uncovered (111) face of palladium, surface Pd atom (bonded to 9 Pd, and to O of the adsorbate; 0.1 Å above the adsorbate-free surface's top heavy atom) beside intact adsorbed MeOH, coverage 0.95 per nm² by r2SCAN+rVV10 -> min. Pd-Pd bond distance 2.76 angstrom, longest Pd–Pd bond 2.79 angstrom, distance from surface Pd to the bonded O atom of the adsorbate 2.28 angstrom